First-principles data

the surface reaction Ru(CH3CH(CH2)CH3)Cl3(ads) + H(ads) → RuCl3(ads) + CH3CH(CH3)CH3(ads) on Al/Ru-terminated RuAl(110) was studied in rev-vdW-DF2, where its Ru-C bond length in the transition state (breaking bond) equals 2.25 Å, its C-H bond length in the transition state (forming bond) equals 1.52 Å, its magnitude of the TS imaginary frequency with the slab atoms held fixed equals 567 1/cm, its total net Bader charge of the adsorbed species in the TS geometry equals -1.25 e and its ZPVE correction to the forward barrier height equals 0.03 eV.